Calculations on the formation of [Fe(OH)₄]⁻ from [Fe(OH)₃(H₂O)₃] in aqueous solution with release of 2 H₂O and one H⁺ with r2SCAN-D4/SMD//B3LYP-D4 with no outer waters and a literature proton hydration energy (remark: the same calculation in ωB97M-V/SMD missed its lab check; the method's mean absolute error on like measurements is 4.0 log units) yield a −log₁₀ Ka (T = 25 °C) of 2.6.

With HSE06 ΔSCF on r2SCAN geometries, we obtain for a Ga atom (neighbours O at 1.84, 1.86 and 1.89 Å; H at 1.52 Å; nearest metal In at 3.05 Å; 1.52 Å from the defect) at an O vacancy holding one H (charge -1; as H on metal; the missing O was bonded to 2 In and 2 Ga; nearest metals In at 1.5 Å, Zn at 1.7 Å, In at 2.3 Å, Ga at 2.8 Å and Ga at 3.7 Å) in In-Ga-Zn oxide (amorphous, 4:2:3 metal atomic ratio) (remark: not checked against measurements; a learned potential made the glass; metals trap two of the electrons, and in HSE06 such forms are almost never as stable as charge +1; without the cell's charged background, about 0.2 eV higher per unit of positive charge) a Ga 2p core-level binding energy shift relative to the Ga average in the defect-free film of -0.10 eV.

With HSE06 on r2SCAN geometries, we obtain for a Ga atom (bonded to 4 O at 1.82 to 1.88 Å) (the lower in coupling of 2 such) in In-Ga-Zn oxide (amorphous, 3:1:2 metal atomic ratio) (non-defective cell, melt-quench realization 2) (remark: such values missed their lab check; a learned potential made the glass) a C_Q (e²qQ/h) of ⁷¹Ga of 11.5 MHz.

Calculations on r-TiO₂ (rutile phase) ((101) film strained 25% of the way to the lattice of RhO2, space group P21/c, the ideal rutile cell's axes) with PBEsol on r2SCAN+rVV10 geometries (remark: this method missed its lab check) yield a high-frequency dielectric constant along a of 7.45, a clamped-ion permittivity along the b axis of 7.40 and a cc component of the high-frequency dielectric tensor ε∞ of 8.83.

Calculations on the reaction MoO2Cl2 → MoOCl2* + O* (dissociative adsorption) on uncovered Pt(111) surface (surface supercell of 1.07 nm²) with r2SCAN+rVV10 (remark: its electronic state is in doubt; other bonds change too) yield a ΔZPE of the activation barrier, relative to the path's initial state of -0.02 eV, a zero-point energy correction to the transition-state energy relative to the separated reactants of -0.01 eV and a change in the product's energy relative to the separated reactants on including ZPE of -0.01 eV.

With r2SCAN on r2SCAN+rVV10 geometries, we obtain for a C atom (bonded to H, 2 C and Co; one of 5 alike) of intact adsorbed CoCp(CO)2 on bare Mo(110) (coverage 0.89 per nm²) a ground-state Bader charge of C of -0.17 e, a Bader charge on core-ionised C, counting the hole's positive charge of -1.25 e, a screening electrons gained by the adsorbate with the core hole (Bader count, which overstates charge transfer) of 0.75 and a spread of the C 1s initial-state shifts across like atoms (highest minus lowest) of 0.20 eV.

With binary-encounter-Bethe (BEB) theory on Hartree-Fock orbitals with an ωB97M-V threshold, we obtain for gaseous Cu(NMe2) (name: (dimethylamido)copper) (remark: not checked against measurements; Hartree-Fock's electronic state may differ from DFT's) a total ionisation cross section σ_ion for 8 eV electrons of 0.232 Å², a total ionisation cross section σ_ion for 10 eV electrons of 0.704 Å², a total ionisation cross section σ_ion for 12 eV electrons of 1.25 Å², a total ionisation cross section σ_ion for 15 eV electrons of 2.22 Å², a total ionisation cross section σ_ion for 20 eV electrons of 4.30 Å² and a total ionisation cross section σ_ion for 30 eV electrons of 7.38 Å².

Calculations on the reaction HCl* → Cl* + H* on Al-terminated θ-CuAl2(001) precovered with 9.6 Cl per nm² (A = 1.46 nm²) with rev-vdW-DF2 (remark: this method missed its lab check on clean surfaces' barriers; the layer has a lower arrangement that the search missed; the surface itself rearranges; may include a further rebuilding of the surface; the clean surface's value is doubtful) yield an ETS(covered) − ETS(clean), both relative to the gas phase of 0.43 eV.

Calculations on CH3N(CH3)CH2CHNCH3 adsorbed on Ni/Si-terminated NiSi(111) with RPBE//rev-vdW-DF2 (remark: the same calculation in rev-vdW-DF2 missed its lab check on binding energies) yield a ΔG_ads (harmonic approximation, 200 °C, 10 Pa) of 0.60 eV, a ΔG_ads (harmonic approximation, 300 °C, 10 Pa) of 0.92 eV and a ΔG_ads (harmonic approximation, 400 °C, 10 Pa) of 1.25 eV.

Calculations on a Zn atom (bonded to 4 O at 1.91 to 2.14 Å) in amorphous In-Ga-Zn oxide (In:Ga:Zn = 5:1:6) (defect-free, quenched sample 4) with r2SCAN with semicore states (remark: such values missed their lab check; a learned potential made the glass) yield a ⁶⁷Zn NMR quadrupolar coupling parameter C_Q of 28.7 MHz.

Calculations on Mo(CO)6 adsorbed on Si(100)(2×1) saturated with one OH/H pair per dimer (all OH on one side of the row) (supercell area of 1.18 nm²) with r2SCAN+rVV10 (remark: not checked against measurements) yield a molecular ΔE_ads (negative for binding) of -0.49 eV.

With r2SCAN-D4//ωB97X-D3(BJ), we obtain for the dissociation of an isolated RuO(OH)₂ molecule into Ru(OH)₂ and O⁻ upon capture of a free electron (remark: not checked against measurements; a ground state's spin is unsure) a reaction threshold energy from thermochemistry at 0 K of 3.66 eV.

With HSE06 + one-dimensional multiphonon theory, we obtain for Cd_Al in corundum (aluminum oxide) (total magnetic moment 2 μB for q = +1 and 1 μB for q = 0) (remark: the carrier changes its orbital on the way; such values missed their lab check badly, and real capture can be far faster) a σp(T = 300 K) for direct multiphonon capture of a hole at a defect of charge 0 of 2.2e-15 cm², a σp(T = 150 K) for direct multiphonon capture of a hole at a defect of charge 0 of 3e-15 cm², a σp(T = 450 K) for direct multiphonon capture of a hole at a defect of charge 0 of 1.8e-15 cm², a hole capture coefficient Cp at 300 K by direct multiphonon capture, initial charge state 0 of 1.7e-08 cm³/s and an activation energy of the hole capture cross section near 300 K for charge state 0 of -0.01 eV.

Calculations on Cd on W's site in 2H-WSe2 [P63/mmc] with DD-RSH-CAM yield a charge-state transition level (0/-) referenced to the VBM of 0.42 eV, a charge-state transition level (0/-) under the CBM of 1.09 eV, a charge-state transition level (-/2-) referenced to the VBM of 1.18 eV and a charge-state transition level (-/2-) under the CBM of 0.33 eV.

Calculations on the process HCl + GeH₂(GeH₃)₂ → GeH₂Cl(GeH₃) + GeH₄ in the aqueous phase (1 M undissociated species in pure water, implicit solvent only) with DLPNO-CCSD(T)/CBS//B3LYP-D4 plus ωB97M-V/SMD solvation (remark: checked against only a few measurements) yield a reaction Gibbs energy ΔrG at 25 °C of -39.1 kJ/mol.

Calculations on CaF2-type cobalt disilicide (r²SCAN geometry) with LAK yield a product of bulk resistivity and electron mean free path, ρ₀λ, for constant mean free path of 9.41 ×10⁻¹⁶ Ω m².